r2SCAN + spin-orbit coupling predicts that TaNbFe₂ (Fm3̄m, no. 225) has an orbital moment per Nb atom (M ∥ a) of -0.026 μ_B and an orbital moment per Fe atom (M ∥ a) of 0.038 μ_B.
r2SCAN predicts that NaLiUS₃ (P2₁/m, no. 11) has an electron effective mass of 7.50 m0.